glassy In₂₀.₉Sn₁₃W₂.₂O₆₃.₉ | r2SCAN with HSE06's shift (remark: a learned potential made the glass) | refractive index at 633 nm: 2.098
glassy Sn₂₈.₆Mg₇.₁O₆₄.₃ | r2SCAN with HSE06's shift (remark: a learned potential made the glass) | refractive index at 633 nm: 2.001
glassy In₂₈.₁Sn₈Ge₁.₉O₆₂ | r2SCAN with HSE06's shift (remark: a learned potential made the glass) | refractive index at 633 nm: 2.119
amorphous In35Zn33Ga32 oxide | r2SCAN with HSE06's shift (remark: a learned potential made the glass) | refractive index at 633 nm: 2.037